baddeleyite (O2Zr), defect pair of a N atom occupying an O lattice site and a Si atom occupying a Zr lattice site (N_O–Si_Zr), charge -1, at a 4-fold site of O, C1 symmetry, local vibrational mode: the 2nd highest of 3 by r2SCAN meta-GGA (remark: may lie within the host's longitudinal optical band) → fraction of the mode's kinetic energy on one O atom 1.67 Å from the defect Si atom 0.55, mode kinetic energy fraction on the defect N 0.18, mode kinetic energy fraction on the defect Si 0.13, fraction of the mode's kinetic energy on one O atom 1.65 Å from the defect Si atom 0.07, fraction of the mode's kinetic energy on one O atom 1.69 Å from the defect Si atom 0.03
Cl transfer from adsorbed SiH2Cl2 to the surface, leaving adsorbed SiH2Cl, on Si-terminated C54-TiSi2(111) already bearing 1.7 C6H6 per square nanometer, 1.82 nm² cell by harmonic transition-state theory on r²SCAN+rVV10//rev-vdW-DF2 (remark: the same calculation in rev-vdW-DF2 missed its lab check on clean surfaces' barriers; the saddle has no imaginary mode on a rigid slab) → log10 of the reverse reaction rate per site in s⁻¹ at unit coverages and 300 °C 6.9, log10 of the unblocked reaction probability per gas-surface encounter at 300 °C (no blocking by the layer) -0.9
transition state for F diffusion into Pd(111), 1.7 F atoms/nm², between its most stable site on the surface and that 2.15 to 4.3 Å deep by rev-vdW-DF2 (remark: the saddle leads to a state with a displaced host atom) → signed vertical distance of F above the clean slab's top atoms -0.10 Å, nearest F–Pd separation 2.08 Å, q_Bader(F) -0.61 e
IrSi (space group Pnma), isolated [100] nanowire with a diameter of 0.81 nm, made, 20 atoms per repeat, as Ir10Si10 by RPBE on rescaled r²SCAN geometries (remark: partly reconstructed from the ideal cut) → smearing-broadened DOS(E_F) for an in-gap Fermi level 0.330 states/(eV atom)